Computed values

compound  symmetry  case  theory  remark  result
wurtzite AlAs  P63mc  neutral Al-on-As antisite, 72-atom cell  AM05  doubtful: the moment doesn't fit the electron count, so bands are partly filled on this k-mesh  net spin moment of the cell 0.504 μB; largest spin moment on one atom 0.041 μB
YbMg2Bi2  P-3m1  neutral Mg vacancy, under -1.2% of biaxial strain in the (0001) plane, 30-atom cell  DFT (PBE)  doubtful; 4f moments left out  net spin moment of the cell 0.317 μB; largest spin moment on one atom 0.041 μB
SnInAuPd2  P3m1  Fe_{Pd} (next to 3 Au, 2 In, 3 Pd and 3 Sn), site fraction 1/12  WC  doubtful  net spin moment of the cell 2.268 μB
In4TeSe2S  P3m1  Cl_{Se} (site 2 of 2), site fraction 1/8  PBE+D3(BJ)  doubtful  net spin moment of the cell 0.111 μB; largest spin moment on one atom 0.008 μB
TaPO5  C2/c  Sn_{P}, site fraction 1/4  DFT (PBE)  -  net spin moment of the cell 1 μB; largest spin moment on one atom 0.833 μB
Sn2ZnMgO6  R3  neutral V_{Zn}, supercell of 40 atoms  DFT (PBEsol)  -  net spin moment of the cell 2 μB; largest spin moment on one atom 0.220 μB
magnesium sulfide  P3m1  neutral V_{Mg} (site 3 of 8), supercell of 64 atoms  r2SCAN meta-GGA  -  net spin moment of the cell 2 μB; largest spin moment on one atom 0.410 μB
Ti3HfO8  Cm  neutral V_{O} (site 1 of 8), supercell of 36 atoms  HSE03  doubtful  net spin moment of the cell 2 μB
willemite-II Si3N4  I-43d  neutral Si vacancy, 28-atom cell  DFT-LDA  -  net spin moment of the cell 4 μB; largest spin moment on one atom 0.550 μB
monoclinic AlGaO3  C2/m  Ti_{Ga}, doped with 16.7% titanium  DFT-LDA  -  net spin moment of the cell 0.958 μB; largest spin moment on one atom 0.938 μB
pyrochlore Mn2In2O7  -  neutral Mn_{In}, supercell of 44 atoms  DFT (PBEsol)  -  net spin moment of the cell 28 μB; largest spin moment on one atom 3.868 μB
gallium phosphide  -  neutral V_{P}, supercell of 32 atoms  AM05  doubtful  net spin moment of the cell 0.332 μB; largest spin moment on one atom 0.026 μB